Computed values

pristine tungsten (110) substrate, surface W atom (bonded to H and 10 W, and to C of the adsorbate; level with the adsorbate-free surface's top heavy atom; one of 2 alike) beside the adsorbed product of the step SiMe3* → SiMe2* + Me* (earlier: SiMe3(NMe2) dissociates at its bond to NMe2), adsorbate coverage of 0.88 per nm² by r2SCAN+rVV10 (remark: the product may have lower forms) => interatomic distance between bonded W and H atoms 2.19 Å, W-W bond length (min) 2.68 Å, maximum W–W bond length 3.19 Å, surface–adsorbate W–C bond length 2.44 Å